Simulation summary

Formula; Symmetry; Method; Remark; Result
Ag2Ta2(P2O7)3; P63/m; HSE06 hybrid DFT; -; calculated band gap 3.44 eV
HgFe2S2; I4/mmm; r²SCAN+rVV10; -; ΔEf -0.37 eV/atom
Sr₂Cu₄AsP₃; No. 115; r2SCAN meta-GGA; metallic, and in good metals electrons carry most of the heat; "B/G ratio 2.06; compressional wave velocity 5.10 km/s; transverse speed of sound 2.77 km/s; mean acoustic wave velocity 3.09 km/s; Debye temperature TD 357 K; minimum lattice thermal conductivity κ_min 0.89 W/(m·K)"
C14 Laves phase TmTc₂; -; r2SCAN meta-GGA; -; "unscreened Drude plasma energy 4.20 eV; energy of the lowest-lying plasmon 10.34 eV; plasmonic figure of merit −ε′/ε″ at 633 nm 0.32; solar absorptance at zero transmittance 33 %; luminous transmittance of a 10 nm thick film 16 %; width of the photon-energy range with hyperbolic dispersion 0.00 eV"
Rb₂CdP₂O₆; No. 166; r2SCAN meta-GGA; -; "electron mass m* in the basal (ab) plane 0.54 m0; me* along c 0.41 m0"
NiAuGe₂; No. 164; r2SCAN meta-GGA; -; "shear modulus 39.6 GPa; modulus of elasticity 108 GPa; Poisson coefficient 0.36; volumetric mass density 10.3 g cm⁻³; inverse volume compressibility 127 GPa; AU 0.45"
Ca₂RhAg; No. 123; r2SCAN meta-GGA; -; "EFG Vzz (Ca) -0.16 ×10²¹ V/m²; (Vxx − Vyy)/Vzz at the Ca site 0.00; abs(CQ) for Ca 0.158 MHz; highest Ca NQR frequency 0.034 MHz; EFG Vzz (Rh) 4.41 ×10²¹ V/m²; (Vxx − Vyy)/Vzz at the Rh site 0.00"
La₃MgAlSe₇; No. 173; r²SCAN+rVV10; -; "electron mass m* in the basal (ab) plane 0.95 m0; me* along c 1.4 m0"
Na₄NpO₂(CO₃)₃; No. 9; r²SCAN+U; -; Np atomic magnetic moment μ(Np) 0.86 μ_B
CaPdPt; No. 74; r2SCAN meta-GGA; -; "average Ca Bader charge 1.40 e; average Pd Bader charge -0.52 e; average Pt Bader charge -0.88 e"
Sr₂PdCuAl₄; No. 38; r2SCAN meta-GGA; -; "plasma frequency 4.22 eV; Fermi velocity vF (rms) 5.95 ×10⁵ m/s; electrical resistivity times electron MFP 17.5 ×10⁻¹⁶ Ω m²; minimum plasma frequency 3.63 eV; maximum plasma frequency 4.65 eV; ρ0λ along the best axis 15.3 ×10⁻¹⁶ Ω m²"
Li3AmP2; P-3m1; r2SCAN meta-GGA; -; "unscreened Drude plasma energy 2.50 eV; lowest principal unscreened plasma frequency 0.91 eV; energy of the lowest-lying plasmon 15.72 eV; solar absorptance at zero transmittance 68 %; luminous transmittance of a 10 nm thick film 61 %; width of the photon-energy range with hyperbolic dispersion 0.25 eV"
FeCo5; P-62m; r2SCAN meta-GGA; -; Fe atomic magnetic moment μ(Fe) 2.85 μ_B
Li2B2Se5; C2/c; HSE06 hybrid DFT; -; calculated band gap 2.51 eV
Na₂LiInF₆; No. 14; r²SCAN shifted to the HSE06 gap; -; "refractive index in the long-wavelength limit 1.42; high-frequency dielectric constant 2.01; n at 589 nm 1.42; birefringence Δn at long wavelengths 0.006; birefringence at 589 nm 0.006; Abbe no. 87"
Sc3As2; Pnma; r2SCAN meta-GGA; -; "elastic constant C44 66.1 GPa; elastic constant C55 55.9 GPa; elastic constant C66 70.3 GPa"
Ni₃FeSn₂(PO₄)₆; No. 146; HSE06 hybrid DFT; -; calculated band gap 0.00 eV
Na₂Cu₂TeO₆; No. 12; r²SCAN+U; -; Cu-projected spin moment magnitude from a calculation with spin-orbit coupling 0.68 μ_B
Hf₃Ni₄P₄; No. 71; r2SCAN meta-GGA; -; "average Hf Bader charge 1.73 e; average Ni Bader charge -0.08 e; average P Bader charge -1.21 e"
TaVGe; No. 129; r2SCAN meta-GGA; -; D(EF) 0.46 per eV per atom
CoNi; C2; r2SCAN meta-GGA; -; "volume scaling exponent of the magnetic moment 0.52; inverse volume compressibility 222 GPa"
MgAg2Al; P4/mmm; r2SCAN meta-GGA; -; "average atomic basin volume of magnesium from Bader analysis 5.7 Å^3; average atomic basin volume of silver from Bader analysis 24.3 Å^3; average atomic basin volume of aluminum from Bader analysis 12.9 Å^3"
Sc₃Co₂Ga; No. 123; r2SCAN meta-GGA; -; ΔEf -0.46 eV/atom
Ba4Ir3O10; P21/c; r2SCAN meta-GGA; -; magnetic moment per atom 0.06 μ_B/atom